Simulation summary

Calculations on the etch step (*O)3Si(CH3) + HF(g) + H2O(g) → (*O)2SiF(CH3) + *OH + H2O(g) (HF breaking the Si-O back bond, with H2O as the proton's relay) on (101)-oriented α-cristobalite SiO$_{2}$ with 4.9 single surface silanol groups per square nanometer (1.63 nm² cell) with HSE06-D3(BJ)//r2SCAN+rVV10 with a ωB97M-V cluster correction (remark: r2SCAN+rVV10 missed its lab check on barriers; a better way to the gas may need less) yield an overall barrier height (greatest energy of any state above any preceding one, desorption steps included) of 1.92 eV.
With BEEF-vdW on rescaled rev-vdW-DF2 geometries, we obtain for the outward O diffusion step at the NiAl(110) surface terminated by Al and Ni (the most weakly bound atom of an adsorbed layer of 10.0 O atoms/nm² (7 per cell), with the others left on the surface, from its most stable site 2.15 to 4.3 Å deep to that up to 2.15 Å deep) (remark: not checked against measurements) an overall activation energy (no ZPE) of 0.47 eV.
With ωB97M-V//r2SCAN+rVV10, we obtain for the ligand transfer F* + HCl → Cl* + HF, which hands Cl to a top Zn atom (originally bonded to 4 F and 1 O) on fluorinated wurtzite ZnO(10-10), with 11.9 F per nm² (1.34 nm² cell) (remark: r2SCAN+rVV10 missed its lab check on barriers; includes a rearrangement after desorption; the surface is metastable, as it has a lower form) an overall barrier height with desorption, max(E$_{j}$ − E$_{i}$) for state j after state i of 0.17 eV.
With r2SCAN+rVV10, we obtain for the ligand transfer F* + AlCl(CH3)2 → Cl* + AlF(CH3)2, which hands Cl to a top Hf atom (originally bonded to 5 F and 3 O) on fluorine-terminated m-HfO$_{2}$(-111) with a F surface density of 18.3 nm⁻² (1.31 nm² cell) (remark: this method missed its lab check on barriers; a lower path may exist; the ligand ends on another atom; the starting site has a lower form; the surface is metastable, as it has a lower form) an overall barrier height with desorption, max(E$_{j}$ − E$_{i}$) for state j after state i of 1.59 eV.